1. cubic SnK2Cl6: PET-MAD-S 1.6 (machine-learned potential) lowest optical phonon at the zone centre (negative if imaginary) -43.21 cm⁻¹
2. B20 CoSi [P213], -0.5% biaxial strain in the (001) plane: GFN1-xTB (tight binding) lowest optical phonon at the zone centre (negative if imaginary) 166.8 cm⁻¹
3. TaScO4 [Cmmm]: MACE-MPA-0 (machine-learned potential) lowest optical phonon at the zone centre (negative if imaginary) 16.34 cm⁻¹
4. ZnCdAsCl [R3m]: PBE+D3(BJ) lowest optical phonon at the zone centre (negative if imaginary) -48.91 cm⁻¹
5. cubic TaC, uniaxial strain ∥ [001]: +1.5%: DFT-PBEsol lowest optical phonon at the zone centre (negative if imaginary) 511.6 cm⁻¹
6. WSiAs [P4/nmm], constrained to the NbSiAs lattice: PET-OMAD-S (machine-learned potential) lowest optical phonon at the zone centre (negative if imaginary) 95.06 cm⁻¹
7. Al2NiLa [Cmmm]: DFT-PBEsol lowest optical phonon at the zone centre (negative if imaginary) 74.90 cm⁻¹
8. SiC [P6_3/mmc], uniaxial strain ∥ [11-20]: +1%: DFT-PBE lowest optical phonon at the zone centre (negative if imaginary) 138.3 cm⁻¹
9. ordered Cd0.5Hg0.5S [P3m1], (10-10) plane strained biaxially by +2.4%, remaining dimensions unchanged: Stillinger-Weber (force field) lowest optical phonon at the zone centre (negative if imaginary) 72.74 cm⁻¹
10. Si3C5 [P-43m], -1.5% (001) biaxial strain: PBE+D3 lowest optical phonon at the zone centre (negative if imaginary) 387.2 cm⁻¹
11. ordered LuIn0.5Ga0.5O3 [P-6m2]: SevenNet-0 (machine-learned potential) lowest optical phonon at the zone centre (negative if imaginary) -40.74 cm⁻¹
12. ordered In0.5Ga0.5Sb0.5As0.5 [R3m]: DFT-PBEsol lowest optical phonon at the zone centre (negative if imaginary) 41.75 cm⁻¹